harmonic transition-state theory on r2SCAN+rVV10//rev-vdW-DF2 gives SiH3CH3* → CH3* + SiH3* on tetragonal MoSi2(112) (Si-terminated) with 16.9 Si/nm² preadsorbed (simulation cell of 1.24 nm² in the surface plane) (remark: the same calculation in rev-vdW-DF2 missed its lab check on clean surfaces' barriers; the layer has a lower arrangement that the search missed; the surface itself rearranges; counts from the reactant's rearranged layer; the top may be too high, as its layer is in a higher form than the reactant's) a log10 of the reaction probability per incident gas molecule at 300 °C of -13.2.
harmonic transition-state theory on r2SCAN+rVV10//rev-vdW-DF2 gives AlH(CH3)2* → Al(CH3)2* + H* on NiAl(110), Al/Ni termination, 2.4 OCH(CH3)CH2NMe2 per nm² precoverage (1.64 nm² cell, dmap: 1-dimethylamino-2-propoxide) (remark: the same calculation in rev-vdW-DF2 missed its lab check on clean surfaces' barriers; the layer has a lower arrangement that the search missed; any barrier to entering the layer is left out; only an estimate, as no saddle converged) a log10 of the reactive sticking coefficient at 300 °C, neglecting site blocking by the layer of 0.0.
harmonic transition-state theory on RPBE//rev-vdW-DF2 gives the elementary step SiClF3* → SiF3* + Cl* on the Si termination of tetragonal WSi2(112) at 9.6 nm⁻² F precoverage (simulation cell of 1.24 nm² in the surface plane) (remark: the barrier may be too high, as the path starts above the reactants' lowest state; the surface itself rearranges; the layer rearranges into a higher form than its reference, and a lower one may exist; may include a further rebuilding of the surface) a log10 of the reactive sticking coefficient at 300 °C, neglecting site blocking by the layer of -30.9.
harmonic transition-state theory on RPBE//rev-vdW-DF2 gives the reaction Ru(C2H5)Cp(CO)2* → Ru(cyclo[CCHCHCHCH])(C2H5)(CO)2* + H* on Ru(0001) precovered with 7.5 CO per nm² (simulation cell of 1.59 nm² in the surface plane) (remark: may be too fast, as any rise to the separated fragments isn't counted) a log10 of the reactive sticking coefficient at 300 °C, neglecting site blocking by the layer of -26.8.
harmonic transition-state theory on r2SCAN+rVV10//rev-vdW-DF2 predicts that the elementary step Si3H8(ads) → SiH3SiH2SiH2(ads) + H(ads) on PF3-precovered (2.9 nm⁻²) δ-Ni2Si(100) with Ni termination, indexed in the b < a < c setting (simulation cell of 1.05 nm² in the surface plane) (remark: the same calculation in rev-vdW-DF2 missed its lab check on clean surfaces' barriers; the layer rearranges into a higher form than its reference, and a lower one may exist) has a log10 of the reactive sticking coefficient at 300 °C, neglecting site blocking by the layer of 0.0.
harmonic transition-state theory on rev-vdW-DF2 predicts that the reaction SiH3N(CH3)2* → N(CH3)2* + SiH3* on Si-terminated Mo3Si(110) precovered with 16.3 O per nm² (1.35 nm² cell) (remark: this method missed its lab check on clean surfaces' barriers; the barrier may be too high, as the path starts above the reactants' lowest state; the surface itself rearranges; counts from the reactant's rearranged layer; the top may be too high, as its layer is in a higher form than the reactant's; the search may have missed a lower arrangement of the layer; may include a further rebuilding of the surface; any barrier to entering the layer is left out; may be too fast, as any rise to the separated fragments isn't counted) has a log10 of the reactive sticking coefficient at 300 °C, neglecting site blocking by the layer of -8.4.
harmonic transition-state theory on optB88-vdW//rev-vdW-DF2 gives the elementary step ScBr3* → ScBr2* + Br* over Al/Sc-terminated Al3Sc(111) with 16.4 Al adatoms per nm² (simulation cell of 1.16 nm² in the surface plane) (remark: the same calculation in rev-vdW-DF2 missed its lab check on clean surfaces' barriers; the barrier may be too high, as the path starts above the reactants' lowest state; may be too fast, as any rise to the separated fragments isn't counted) a log10 of the reaction probability per incident gas molecule at 300 °C of 0.0.
harmonic transition-state theory on optB88-vdW//rev-vdW-DF2 predicts that the surface reaction SiH2I2* → SiHI2* + H* on CsCl-type RuSi (110), Ru/Si-terminated, carrying 7.2 Cl per nm² beforehand (simulation cell of 0.97 nm² in the surface plane) (remark: the same calculation in rev-vdW-DF2 missed its lab check on clean surfaces' barriers; the surface itself rearranges; the layer rearranges into a higher form than its reference, and a lower one may exist; any barrier to entering the layer is left out) has a log10 of the reactive sticking coefficient at 300 °C, neglecting site blocking by the layer of -6.8.
harmonic transition-state theory on r2SCAN+rVV10//rev-vdW-DF2 predicts that the surface reaction MoO2I2_ads → MoOI2_ads + O_ads on Mo(321) with 16.2 × 10¹⁴ cm⁻² of preadsorbed B (simulation cell of 1.11 nm² in the surface plane) (remark: the same calculation in rev-vdW-DF2 missed its lab check on clean surfaces' barriers; the saddle has no imaginary mode on a rigid slab; the surface itself rearranges; the search may have missed a lower arrangement of the layer; may be too fast, as any rise to the separated fragments isn't counted) has a log10 of the reaction probability per incident gas molecule at 300 °C of 0.0.
harmonic transition-state theory on RPBE//rev-vdW-DF2 gives the dissociation of adsorbed CH3CHCH2 into adsorbed CH2CHCH2 and adsorbed H on the Si-terminated (011) surface of IrSi (b < a < c setting) precovered with 15.3 Si per nm² (simulation cell of 1.57 nm² in the surface plane) (remark: the barrier may be too high, as the path starts above the reactants' lowest state; the layer is metastable) a log10 of the reaction probability per incident gas molecule at 300 °C of -8.0.
harmonic transition-state theory on r2SCAN+rVV10//rev-vdW-DF2 predicts that the reaction NiCp2* → Ni(Cp)* + (Cp)* on Ni/Si-terminated NiSi(111) precovered with 3.9 I per nm² (simulation cell of 1.54 nm² in the surface plane) (remark: the same calculation in rev-vdW-DF2 missed its lab check on clean surfaces' barriers; the layer rearranges into a higher form than its reference, and a lower one may exist; any barrier to entering the layer is left out; DFT didn't follow the whole path; may be too fast, as any rise to the separated fragments isn't counted) has a log10 of the reactive sticking coefficient at 300 °C, neglecting site blocking by the layer of -7.2.
harmonic transition-state theory on RPBE//rev-vdW-DF2 predicts that the reaction CH3CH2OH* → CH3CHOH* + H* on Rh(111) precovered with 2.5 Me-amd per nm² (1.57 nm² cell, Me-amd: N,N'-dimethylacetamidinate) (remark: any barrier to entering the layer is left out) has a log10 of the reactive sticking coefficient at 300 °C, neglecting site blocking by the layer of -15.3.
harmonic transition-state theory on r2SCAN+rVV10//rev-vdW-DF2 gives the reaction Si2H6* → SiH3SiH2* + H* on Ir(211) precovered with 1.6 hfac per nm² (1.82 nm² cell, hfac: hexafluoroacetylacetonate) (remark: the same calculation in rev-vdW-DF2 missed its lab check on clean surfaces' barriers; any barrier to entering the layer is left out) a log10 of the reactive sticking coefficient at 300 °C, neglecting site blocking by the layer of -1.0.
harmonic transition-state theory on r2SCAN+rVV10//rev-vdW-DF2 predicts that the reaction Al(N(CH3)2)2(EtCp)* → Al(N(CH3)2)(EtCp)* + N(CH3)2* on Al/Ru-terminated RuAl(110) (remark: the same calculation in rev-vdW-DF2 missed its lab check on barriers; the slab's lower magnetic state isn't used) has a log10 of the reaction probability per incident gas molecule at 300 °C of 0.0.
harmonic transition-state theory on r2SCAN+rVV10//rev-vdW-DF2 gives SiH3CH3* dissociation to SiH2CH3* and H* on the Co/Si-terminated CoSi(100) surface at a preadsorbed CH2CHCH2 coverage of 3.4 nm⁻² (simulation cell of 1.17 nm² in the surface plane) (remark: the same calculation in rev-vdW-DF2 missed its lab check on clean surfaces' barriers; the barrier may be too high, as the path starts above the reactants' lowest state; the layer rearranges into a higher form than its reference, and a lower one may exist; the slab's lower magnetic state isn't used) a log10 of the reactive sticking coefficient at 300 °C, neglecting site blocking by the layer of 0.0.
harmonic transition-state theory on optB88-vdW//rev-vdW-DF2 gives the reaction Pt(CH3)2(CO)2* → Pt(CH3)(CO)2* + CH3* on Si-terminated PtSi(011) (axes b < a < c) precovered with 2.5 H per nm² (1.58 nm² cell) (remark: the same calculation in rev-vdW-DF2 missed its lab check on clean surfaces' barriers; may be too fast, as any rise to the separated fragments isn't counted) a log10 of the reactive sticking coefficient at 300 °C, neglecting site blocking by the layer of 0.0.